DFT results

Formula & Space group & Case & Theory & Mean density of states in a window of roughly ±0.2 eV centred on E$_{F}$ [states/eV per atom] \\
\hline
NbW2Mo4 & Fmmm & (100) surface, 6.3 Å film & PBEsol & 1.047 \\
barium yttrium bismuth sulfide (Ba$_{2}$Y$_{2}$Bi$_{2}$S) & I4/mmm & (100) facet, 10.3 Å film & HSE12s & 0.868 \\